Calculated properties

Crystal	Symmetry	System	Functional	Remark	Result
barium magnesium silver germanide BaMgAgGe2	I-4m2	(100) face, 4.5 Å slab	PBEsol	doubtful	N(E) within ~0.2 eV of E_F 0.444 states/eV per atom
TaMoRu3Pt3 intermetallic	P-6m2	-	LDA	-	N(E) within ~0.4 eV of E_F 0.633 states/eV per atom
BaYAgS2Se	Cmcm	Br_Se, site fraction 1/6	BLYP	doubtful: it includes the strain energy of another functional's geometry	substitution energy 1.0 eV
Ba2SiGeN4	I-4	-	r2SCAN	-	median optical excitation energy 7.165 eV; BaSiN2–BaGeN2 mixing energy (I-42d endmembers as reference) 11.62 meV per atom
IrPt3Ni3 intermetallic	R-3	-	r2SCAN	-	cell volume per atom 13 Å3/atom
HfTi5Ga6 intermetallic	Immm	Hf_Ga^{0} (next to 4 Ga, 2 Hf and 6 Ti), periodic cell with 36 atoms	r2SCAN	-	N(E) within ~0.4 eV of E_F 0.710 states/eV per atom
V2Cr2Al5	Immm	-	PBEsol	-	mean Cr–neighbor distance (12 nearest neighbors) 2.668 Å
zirconium molybdenum nitride ZrMoN2	R-3	Sc_Zr (site 2 of 2), site fraction 1/12	HSE06	-	N(E) within ~0.4 eV of E_F 0.224 states/eV per atom
D022 VPt3	I4/mmm	Ir substituting for Pt (site 2 of 2), 1 in 24	LDA (VWN)	-	N(E) within ~0.4 eV of E_F 1.025 states/eV per atom; net spin magnetisation per cell 0.001 μ_B; maximum atom-resolved spin moment 0.000 μ_B
rock salt scandium nitride	-	Vac_Sc^{0}, Sc-rich environment, 32 atoms per supercell	LDA	doubtful: it includes the strain energy of another functional's geometry	E_form 10.1 eV
calcium manganese chloride CaMnCl4	P2/m	nanosheet, 1 ML	BEEF-vdW	-	maximum atom-resolved spin moment 4.494 μ_B
ReSTe	F-43m	W_Re, site fraction 1/16	HSE06	-	calculated largest gap near E_F 0.428 eV; calculated ε(lowest unoccupied) − ε(highest occupied) 0.000 eV